Computed values

Compound, Case, Functional, Transition-state interatomic distance of the Si–P bond made in the reaction [Å], Transition-state interatomic distance of the H–Ge bond made in the reaction [Å], TS bond length of the Si–H bond that is cleaved [Å], Lower bound on the imaginary vibrational wavenumber of the transition state [cm-1]
clean Ge(001)-2×1, "reaction SiH3CH3(g) → SiH2CH3* + H* (dissociative adsorption; SiH2CH3 goes to the P atom and H to the Ge atom) at the two atoms of one dimer (bare Ge and bare P), 2.56 nm² cell", r2SCAN+rVV10, 2.61, 1.67, 1.76, 178